Computed values

Formula; Case; Functional; Remark; Energy of the conduction valley at 0.25 of the way from K to H relative to the band edge (undoped host) [eV]; Change on doping in the energy of the conduction valley at 0.25 of the way from K to H relative to the band edge [eV]; Depth of the valence valley at K below the valence band edge (undoped host) [eV]
2H-MoSe2 (P63/mmc) with Sn on 4.17% of the Mo sites (6.7×10²⁰ cm⁻³); bulk layered crystal, periodic array of neutral dopants, at the undoped r2SCAN+rVV10 lattice, no spin-orbit coupling; LAK on r2SCAN+rVV10 geometries; not checked against measurements; 0.172; 0.064; 0.315
2H-MoSe2 (P63/mmc) with Ge on 2.08% of the Se sites (6.7×10²⁰ cm⁻³); bulk layered crystal, periodic array of neutral dopants, at the undoped r2SCAN+rVV10 lattice, no spin-orbit coupling; LAK on r2SCAN+rVV10 geometries; not checked against measurements; 0.172; -0.002; 0.313